A C atom (in C2H6Al; bonded to 3 H and Al) of reacted AlMe2Cl (split into C2H6Al (on Al and O) and Cl (on Al)) on clean amorphous Al2O3 surface (surface coverage 0.90 nm⁻²) was studied in HSE06 ΔSCF on r2SCAN+rVV10 geometries (remark: its lab check passed, but had no case like this; one small patch, and a learned potential made the glass; other products may be lower), where its C 1s core-electron binding energy (CEBE) from the adsorbate-free substrate's vacuum level on a scale anchored to one measured line equals 289.63 eV. surface-bound SiF3N(CH3)2 on silicon-terminated NiSi2(111) was studied in r2SCAN+rVV10//rev-vdW-DF2 (remark: the same calculation in rev-vdW-DF2 missed its lab check on binding energies), where its Gibbs adsorption energy within the harmonic approximation at 200 °C and 10 Pa equals 0.74 eV, its Gibbs adsorption energy within the harmonic approximation at 300 °C and 10 Pa equals 1.00 eV and its Gibbs adsorption energy within the harmonic approximation at 400 °C and 10 Pa equals 1.25 eV. Within RPBE//rev-vdW-DF2, the reaction Me-amd* → CH3CNCH3* + CH3N* on Ru/Si-terminated CsCl-type RuSi(110) (Me-amd: N,N'-dimethylacetamidinate) (remark: not checked against measurements) is found to have an energy of reaction with all species adsorbed separately of 0.13 eV. the gas-phase dissociative electron attachment e⁻ + ZrHF3 → ZrF3⁻ + H was studied in ωB97M-V//ωB97X-D3(BJ) (remark: not checked against measurements), where its thermodynamic energy threshold E_thr at 0 K equals 2.15 eV. Within a collision-limit estimate on CCSD(T)//PBE0-D3(BJ), the gas-phase reaction Ir(MeCp)(chd) → Ir(chd) + MeCp (chd: 1,3-cyclohexadiene) (remark: not checked against measurements) is found to have a common logarithm of an upper bound on the high-pressure-limit rate constant in s⁻¹ at 200 °C of -36.7, a common logarithm of an upper bound on the high-pressure-limit rate constant in s⁻¹ at 300 °C of -26.6 and a common logarithm of an upper bound on the high-pressure-limit rate constant in s⁻¹ at 400 °C of -19.5. Within r2SCAN meta-GGA, a Ga atom (neighbours O at 1.80, 1.84 and 1.90 Å; nearest metal Ga at 2.61 Å; 3.78 Å from the defect) at an O vacancy holding one H (charge 0; as H on metal; the missing O was bonded to 3 Ga; nearest metals Ga at 1.7 Å, Ga at 1.8 Å, Ga at 2.4 Å, Ga at 3.0 Å and Ga at 3.2 Å) in amorphous Ga2O3 (remark: not checked against measurements; a learned potential made the glass; this method's Ga and In couplings were 30 to 70% too small in two measured radicals; the isotropic part lacks core polarization; this form is never the stable one in HSE06) is found to have a ⁶⁹Ga Fermi-contact hyperfine constant of 1170 MHz, a smallest-magnitude principal value of the ⁶⁹Ga hyperfine tensor of 1107 MHz, a principal ⁶⁹Ga hyperfine coupling constant of intermediate magnitude of 1114 MHz and a gallium-69 principal hyperfine parameter A of largest magnitude of 1290 MHz. Within r2SCAN+rVV10, Pca2₁ ZrO2 with 3.12% Ba on cation sites, compensated by vacancies on 1.56% of O sites ((001) layer strained biaxially by -2%, random alloy modelled by a single Zr31BaO63 SQS, no domain walls, long axis as 1 and polarization direction as 3, fluorite taken as the nonpolar reference) (remark: functionals disagree widely) is found to have an electronic (clamped-ion) part of the piezoelectric coefficient e33 of 0.64 C m⁻² and an internal-strain part of the piezoelectric stress constant e33 of -1.68 C m⁻². the gas-phase reaction Ta(OEt)5 → Ta(OH)(OEt)4 + C2H4 was studied in r2SCAN-D4//PBE0-D3(BJ) (remark: not checked against measurements), where its heat of reaction at 298 K (ΔH, negative if exothermic) equals 69.1 kJ mol⁻¹. Within r2SCAN meta-GGA, F in an interstitial position (F_i) in tetragonal barium titanium oxide (P4mm) (remark: the perfect host is probably unstable at 0 K; the guest may have taken a host atom's site) is found to have a distance between F and its nearest neighbor Ti in the +2 charge state of 2.10 Å. gaseous ZnMe(NHMe) (name: methyl(methylamido)zinc) was studied in binary-encounter-Bethe (BEB) theory on Hartree-Fock orbitals with an ωB97M-V threshold (remark: not checked against measurements), where its Maxwellian-averaged ionization rate coefficient at an electron temperature of 2 eV equals 4.7e-16 m³/s, its Maxwellian-averaged ionization rate coefficient at an electron temperature of 3 eV equals 3e-15 m³/s, its Maxwellian-averaged ionization rate coefficient at an electron temperature of 5 eV equals 1.6e-14 m³/s and its Maxwellian-averaged ionization rate coefficient at an electron temperature of 10 eV equals 7.9e-14 m³/s. An In atom (bonded to 5 O; 2.76 Å from the defect) at interstitial H (charge +1; as a hydroxyl; nearest metals In at 2.6 Å, In at 2.6 Å, Zn at 2.8 Å, In at 2.8 Å and Zn at 3.0 Å) in amorphous InGaZnO4 of low density (4.75 g/cm³) was studied in LAK on r2SCAN geometries (remark: such values missed their lab check, which had only other elements; a learned potential made the glass), where its quadrupole coupling constant C_Q of ¹¹⁵In equals -141 MHz. Within r2SCAN meta-GGA, RbAgF3 (I4/mcm) (r2SCAN-relaxed structure) is found to have a ⟨vF⟩ of 4.52 ×10⁵ m/s. The reaction O-H* + Ru(tmm)(CO)3 → O-Ru(CO)3(tmm·H)* (Ru(tmm)(CO)3 = tricarbonyl(trimethylenemethane)ruthenium) at a full inhibitor layer of pivalic acid (bound by tBuCOOH + OH* → C5H9O2* + H2O; 0.7 per nm²) on methylated amorphous SiO2 (a model of SiOCH), with 2.8 Si-CH3 and 1.4 OH per nm² (1.45 nm² cell) was studied in ωB97M-V//r2SCAN+rVV10 (remark: not checked against measurements; one patch of a glass that a learned potential made; the slab may have a lower form), where its apparent activation energy relative to the separated reactants equals 1.07 eV, its barrier height measured from the adsorbed state equals 1.65 eV, its increase in TS energy caused by the inhibitor, relative to the uninhibited surface, each at its best site equals 0.44 eV and its reaction energy before product desorption, relative to the separated reactants equals -0.24 eV. The reaction SiMe3(NMe2) → SiC5H15N(H)* (in which the surface's O-H bond parts, with what it took from the surface in brackets; SiMe3(NMe2) = (dimethylamino)trimethylsilane) on a-Ta2O5 with a surface OH coverage of 4.7 per nm² (1.27 nm² supercell) was studied in ωB97M-V//r2SCAN+rVV10 (remark: not checked against measurements; one patch of a glass that a learned potential made; the slab has a lower form), where its reaction energy before product desorption, relative to the separated reactants equals -1.42 eV. Within HSE06 on r2SCAN+rVV10 geometries, Pbca ZrO2 with 6.25% Sn cation-site substitution and 3.12% uncompensated O-site vacancies (σ = 0, single SQS configuration, Zr30Sn2O62) (remark: not checked against measurements) is found to have a highest occupied electronic level measured from that of the polar Pca2_1 structure, with energies lined up at the anions of -0.05 eV and a CBO with respect to the polar Pca21 phase, aligned at the anions of 0.03 eV. A C atom (in C4F5; bonded to 2 C, and to Si of the surface) of reacted hexafluorobutadiene (split into C4F5 (on Si) and F (on Si)) on silicon (100) surface in the 2×1 reconstruction with one hydrogen atom bonded to each dimer atom (surface coverage 0.85 nm⁻²) was studied in r2SCAN+rVV10 (remark: other products may be lower), where its shortest C–C bond equals 1.33 Å, its length of the longest carbon–carbon bond equals 1.45 Å, its distance from adsorbate C to the bonded surface Si atom equals 1.88 Å and its perpendicular height above the outermost heavy atom of the adsorbate-free substrate equals 1.9 Å.